Simulation summary

According to r2SCAN+rVV10, the reaction Nb-O + H2S → Nb-SH + H-O of one molecule with one Nb-O bond in Nb<sub>2</sub>O<sub>5</sub> (amorphous) (at a representative 2.01 Å Nb–O bond, attacked Nb coordinated by 5 O, leaving O by 2 Nb, Nb–O–Nb angle 141°, before adsorption of the molecule) (remark: a learned potential made the glass) has a Bader atomic charge Q of the attacked niobium centre of 2.82 e and a net Bader charge on the departing O of -1.14 e.